According to BEEF-vdW, La$_{4}$Sc$_{4}$Ge$_{4}$CN (space group Cmmm) (remark: doubtful: it includes the strain energy of another functional's geometry) has a mixing energy relative to La$_{2}$Sc$_{2}$Ge$_{2}$N and La$_{2}$Sc$_{2}$Ge$_{2}$C in the I4/mmm structure of -3.326 meV/atom.